Calculated properties

hydroxylated hexagonal La2O3(0001) at a coverage of 10.0 OH per nm², reaction O-AlMeCl* + H2O → O-AlCl(OH)* + CH4 (co-reactant's ligand exchange; following O-H* + AlMe2Cl → O-AlMeCl* + CH4; the grafted Al is bonded to one O and one OH of the surface), lateral cell area of 1.20 nm²; r²SCAN+rVV10 (remark: the saddle covers only a later part of the step); d(Al–O) at the TS (bond formed) 1.75 Å; d(H–O) at the TS (bond formed) 0.96 Å; d(H–C) at the TS (bond formed) 1.31 Å; transition-state interatomic distance of the O–H bond broken in the reaction, smaller of two values 1.35 Å; TS bond length of the longer of the two O–H bonds that are cleaved 3.25 Å; TS bond length of the Al–C bond that is cleaved 2.14 Å